First-principles data

formula; system; method; remark; result
otherwise pristine GaAs(001)-(2×4)β2; "reaction H2(g) + Cl* → H* + HCl(g) (exchange with a surface group; the molecule's H atom bonds to the surface group's Cl atom, and the rest of the molecule stays on the surface) at a surface Ga atom at the trench's edge, a neighbouring As bears H, 2.55 nm² cell"; HSE06-D3(BJ)//r²SCAN+rVV10; not checked against measurements; "adsorption energy before reaction (negative if bound) -0.14 eV; reaction energy (from the separated reactants to the separated products) 1.12 eV; reaction energy (from the separated reactants to the adsorbed products, before desorption) 0.52 eV; desorption energy of the gaseous product 0.60 eV"
gas-phase reaction B(NH2)2(NMe2) → B(NH2)2 + NMe2; -; a collision-limit estimate on ωB97M-V//PBE0-D3(BJ); not checked against measurements; "log10 of an upper bound on the high-pressure rate constant in s⁻¹ (200 °C) -32.7; log10 of an upper bound on the high-pressure rate constant in s⁻¹ (300 °C) -23.6; log10 of an upper bound on the high-pressure rate constant in s⁻¹ (400 °C) -17.3"
H-terminated Si(111) (one H per top Si atom) with 3.5 H per nm² additionally adsorbed; reaction 1/2 H2(g) → H(surface), 1.15 nm² cell; rev-vdW-DF2//r²SCAN+rVV10; "r2SCAN+rVV10 missed its lab check on metals; a rebuilt layer, which a real surface needn't reach"; "mean reaction energy (from zero up to this coverage) 0.27 eV; mean reaction energy (from 1.7 per nm² up to this coverage) 0.24 eV"
transition state of the gas-phase reaction Si(CH3)3(NHSi(CH3)3) + SiCl(OSiH3)3 → SiCl(CH3)3 + Si(CH3)3(NHSi(OSiH3)3); "singlet path; second reactant: a molecular model of a chloride; surface modeled: silica"; ωB97X-D3(BJ); -; "magnitude of the imaginary frequency 118 cm-1; total Hirshfeld charge on the first reactant's atoms 0.12 e"